Simulation summary

* Cl/Si(111) (1 ML, one Cl on each top Si), O atom (bonded to 2 Si of the surface) of reacted H2O2 (split into H2O (with no bond to the surface) and O (on Si)), at a coverage of 0.87/nm²: r2SCAN+rVV10 (remark: other products may be lower) shortest O(adsorbate)–Si(surface) bond length 1.61 Å, longest adsorbate–surface O–Si bond 1.63 Å, vertical offset Δz from the highest non-H atom of the pre-adsorption surface -1.8 Å